Q: What does DFT (r2SCAN) give for N_i migration in calcium fluoride (CaF2) [Fm-3m, No. 225] (fluorite-type, q = +1, unpaired electrons: 2)?
A: The migration barrier (in all three dimensions) is 0.65 eV.